DFT results

1. RbKNaRhH6 (P3m1): MACE-MPA-0 (machine-learned potential) E_f -0.37 eV/atom
2. Al₃NP₂ (P3m1), (0001) biaxial strain, ε = -3%: PET-OMat-S+D3(BJ) (machine-learned potential) total energy per atom referenced to zero strain 18.28 meV atom⁻¹, mean biaxial stress (tension positive) -5.951 GPa
3. Sn₂SiGe₃ (Cm): HSE calculated direct gap Eg,dir 0.369 eV
4. In₄TeS₃ (Pm): GGA-PBEsol effective mass of electrons 0.30 m_e
5. iridium indium sulfide IrInS (Pmn2₁): GGA-PBEsol (remark: doubtful) εs 32.2
6. Sr-Al compound Sr₃Al (P4/mmm): GGA-PBEsol mean atomic volume 40.4 Å^3/atom
7. YScGa₂O₄Se₂ (I4mm): GGA-PBEsol (remark: doubtful) orientationally averaged electronic relative permittivity εr,∞ 5.943, orientationally averaged refractive index in the long-wavelength limit 2.438
8. SrScPd2Al (I-4m2): HSE lowest zone-centre optic mode frequency (negative when imaginary) 101.7 cm^-1
9. yttrium gold silicide Y₂Au₃Si (R3̄m): GGA-PBEsol elastic stiffness c33 181.6 GPa, elastic stiffness c44 41.41 GPa, isotropically averaged Drude plasma energy 4.221 eV, in-plane Drude plasma frequency 3.768 eV, Drude plasma energy ħω_p along the c axis 5.006 eV, mean ρ0 × λ over crystal directions 14.09 10⁻¹⁶ Ω m²
10. copper(III) fluoride (R3̄c), (101̄0) biaxial strain, ε = +1.2%: r²SCAN (remark: without LO-TO splitting) top zone-centre optical mode 574 cm^-1
11. GeSi6C7 (I-4m2): r²SCAN direction-averaged hole mass mh (harmonic mean) 0.485 m_e
12. Cu6TaVS8 (P-4m2): GGA-PBEsol calculated direct gap Eg,dir 1.335 eV